Simulation summary

r²SCAN+rVV10 run on KPb2Cl5 (P21/c) finished: distance to the next valence band = 0.05 eV
r²SCAN run on Mg3Ga2S6 (R3) finished: distance to the next valence band = 0.42 eV
r²SCAN+rVV10 run on CuAlBrCl3 (P1) finished: distance to the next valence band = 0.01 eV
r²SCAN run on LiPbAuS2 (P2/c) finished: distance to the next valence band = 0.77 eV
r²SCAN+rVV10 run on C18H13BrN2O (P-1) finished: distance to the next valence band = 0.05 eV
r²SCAN+rVV10 run on ordered RbI0.25Cl0.75 (I4/mmm) finished: distance to the next valence band = 0.00 eV
r²SCAN run on LaBiSnO6 (P-31c) finished: distance to the next valence band = 0.00 eV
r²SCAN run on SbO(PO4) (C2/c) finished: distance to the next valence band = 0.06 eV